With a dielectric-dependent hybrid + SOC, we obtain for the interface of PbTiO3 with YGa0.5Lu0.5O3 (substrate: LSAT(001)) a valence band lineup (PbTiO3 measured from YGa0.5Lu0.5O3) of 1.188 eV, a calculated energy gap of PbTiO3 of 2.300 eV and a calculated energy gap of YGa0.5Lu0.5O3 of 6.832 eV.